At the r²SCAN level, the (121) surface plane of AlTm₂Si₂ (Immm) shows a surface energy σ of 1.3 J/m^2.
According to r²SCAN, the (11-20) surface of KSnAs (P63mc) has a surface energy σ of 0.5 J/m^2.